First-principles data

## YB3O6 [Ibam]
r2SCAN results
weighted surface energy of the Wulff shape: 0.77 J m⁻²
percentage area of the main crystallographic form in the equilibrium habit: 37 %
flatness of the Wulff polyhedron: 1.11
crystal elongation from the Wulff construction: 1.22
equilibrium morphology sphericity: 0.89
formation energy E_f of 5 nm NPs: -2.904 eV atom⁻¹

## Mn2Fe3NiSi2 [P42/nnm]
r2SCAN results
remark: the magnetic order is undecided
net spin moment: 0.86 μ_B/atom

## SnGeO3 [R-3]
r2SCAN results
heat of formation: -1.50 eV atom⁻¹

## BaTi2Tc3(001) slab [P4/nmm]
r2SCAN results
surface formation energy: 0.18 J m⁻²